* La2FeScO6 (R-3): r2SCANh (remark: not the ground state) net magnetic moment 0.50 μB per atom